DFT results

When Sn₄PbGeS₂Te₄ (Cm, No. 8) is calculated with HSE06 (remark: doubtful: it includes the strain energy of another functional's geometry), the ΔH_mix relative to Sn₂GeSTe₂ (P3m1) and Sn₂PbSTe₂ (P3m1) is -6.542 meV per atom.